Simulation summary

According to r2SCAN+U+rVV10, monoclinic AgMn₅I₁₂ [C2/m] has a states at the Fermi level of 0.31 per eV per atom.